DFT results

At the MACE-MPA-0 (machine-learned potential) level, MgNiY₂ (P4/mmm) shows a Voigt–Reuss–Hill shear modulus of 25.21 GPa, a polycrystalline Young's modulus (Hill) of 64.90 GPa, a c11 of 90.05 GPa, a c12 of 34.67 GPa, a c13 of 39.03 GPa and a c33 of 59.36 GPa.

At the PET-OMat-S (machine-learned potential) level, C₃NTi₃V (R3m) shows a Voigt–Reuss–Hill shear modulus of 174.1 GPa, a polycrystalline Young's modulus (Hill) of 426.6 GPa, a c11 of 482.1 GPa, a c12 of 139.9 GPa, a c13 of 154.7 GPa and a c33 of 468.8 GPa.

According to PET-OMAD-S (machine-learned potential), beryllium telluride (Cmc2₁) has a Voigt–Reuss–Hill shear modulus of 40.42 GPa, a polycrystalline Young's modulus (Hill) of 98.76 GPa, a maximum zone-centre phonon frequency ω_max of the modelled cell of 525.7 cm^-1, a Poisson's ratio from the Hill-averaged bulk and shear moduli of 0.222, a longitudinal wave velocity of the polycrystalline aggregate of 4.696 km s⁻¹ and an isotropic aggregate VS of 2.808 km s⁻¹.

According to PET-OMat-S (machine-learned potential), Ge₄N₈SiSn (R3m) has a Voigt–Reuss–Hill shear modulus of 153.7 GPa, a polycrystalline Young's modulus (Hill) of 370.1 GPa, a c11 of 441.7 GPa, a c12 of 113.1 GPa, a c13 of 77.98 GPa and a c33 of 456.0 GPa.